Calculated properties

linear response in PBEsol gives the Li-Ir compound Li2Ir (P6/mmm) an electron-phonon mass enhancement parameter λ of 0.30.
linear response in PBEsol predicts that ZrNb3C4 (zirconium niobium carbide) (P-3m1) has an electron-phonon mass enhancement parameter λ of 0.86.
linear response in PBEsol gives La4N3 (lanthanum nitride) (Pm-3m) an electron-phonon mass enhancement parameter λ of 0.59.
linear response in r2SCAN predicts that TiBe2B2 (titanium beryllium boride) (P-3m1) has an electron-phonon mass enhancement parameter λ of 0.58.
linear response in r2SCAN gives NaCaPdH6 (sodium calcium palladium hydride) (F-43m) an electron-phonon mass enhancement parameter λ of 0.54.
linear response in PBEsol predicts that the Li-Cu-Al compound LiCuAl2 (Fm-3m) has an electron-phonon mass enhancement parameter λ of 0.27.
linear response in PBEsol predicts that Sr2Pd3Ag (P63/mmc) has an electron-phonon mass enhancement parameter λ of 0.17.
linear response in PBEsol predicts that NaPd2Sb (Fm-3m) has an electron-phonon mass enhancement parameter λ of 0.67.
linear response in PBEsol gives the Na-Li-Ag-Sn compound NaLiAgSn (F-43m) an electron-phonon mass enhancement parameter λ of 0.36.
linear response in PBEsol predicts that the Pd-Ag-Au compound Pd2AgAu (I4/mmm) has an electron-phonon mass enhancement parameter λ of 0.13.
linear response in r2SCAN predicts that the Li-Tl compound Li3Tl (Fm-3m) has an electron-phonon mass enhancement parameter λ of 0.63.
linear response in PBEsol gives ThSb2 (thorium antimonide) (P4/nmm) an electron-phonon mass enhancement parameter λ of 0.27.
linear response in PBEsol gives LiRh6B4 (P-6m2) an electron-phonon mass enhancement parameter λ of 0.32.
linear response in PBEsol gives LaCuSiH (P3m1) an electron-phonon mass enhancement parameter λ of 0.46.
linear response in PBEsol gives Hf2BeZnB (hafnium beryllium zinc boride) (Amm2) an electron-phonon mass enhancement parameter λ of 0.27.
linear response in PBEsol gives YRhH3 (yttrium rhodium hydride) (Pm-3m) an electron-phonon mass enhancement parameter λ of 0.53.
linear response in PBEsol gives the Na-Hg-Pb compound Na2HgPb (F-43m) an electron-phonon mass enhancement parameter λ of 0.36.
linear response in PBEsol predicts that the Ba-Pd-Hg compound BaPdHg (P63/mmc) has an electron-phonon mass enhancement parameter λ of 0.34.
linear response in PBEsol predicts that TiP-type HfP has an electron-phonon mass enhancement parameter λ of 0.21.
linear response in PBEsol gives RaPd2Cd2 (I4/mmm) an electron-phonon mass enhancement parameter λ of 0.20.
linear response in r2SCAN gives cubic Laves phase LaPt2 an electron-phonon mass enhancement parameter λ of 0.22.
linear response in PBEsol predicts that the Ti-Os-Rh compound Ti2OsRh (Fm-3m) has an electron-phonon mass enhancement parameter λ of 0.65.
linear response in PBEsol predicts that the Ce-Ru-Rh compound CeRuRh (Imma) has an electron-phonon mass enhancement parameter λ of 0.54.
linear response in PBEsol predicts that TbSc4S5 (I4/m) has an electron-phonon mass enhancement parameter λ of 0.79.